## amorphous SiO2 surface with 1.4 free OH/nm², etch step (*O)3Si(OH) + HCl(g) → (*O)2SiCl(OH) + *OH (HCl breaking the Si-O back bond), at the Si that starts bonded to O at 1.62, O at 1.64, O at 1.64 and O at 1.66 Å, whose 1.66 Å bond breaks, 1.45 nm² cell
r2SCAN+rVV10 results
remark: one patch of a glass that a learned potential made; one site of one small amorphous model; the surface is metastable, as it has a lower form
slab valence band maximum (VBM) including surface states, relative to vacuum, before reaction: -8.00 eV
LUMO level of the slab before the etch step (E_vac = 0): -2.21 eV

## bare β-Si3N4(0001), reaction Si2Cl6 → SiCl3* + SiCl3* (dissociative adsorption; SiCl3 = trichlorosilyl), 1.50 nm² cell
r2SCAN+rVV10 results
highest occupied orbital energy E_HOMO of the unreacted slab (vacuum level at zero): -6.21 eV
vacuum-aligned lowest empty level of the slab before the surface reaction: -3.34 eV
change in outward electric dipole moment per cell on forming the activated complex from the unreacted surface: 0.38 e Å
TS partial charge on the reacting N atom (Hirshfeld partitioning): -0.35 e

## H-Si(110) surface with each top Si atom singly terminated, etch step (*Si)(*SiH)2SiH + HF(g) → (*SiH)2SiHF + *SiH (HF breaking the Si-Si back bond), 1.25 nm² cell
r2SCAN+rVV10 results
remark: its k-points omit Γ, so the gap may be too wide
slab valence band maximum (VBM) including surface states, relative to vacuum, before reaction: -5.31 eV
LUMO level of the slab before the etch step (E_vac = 0): -3.23 eV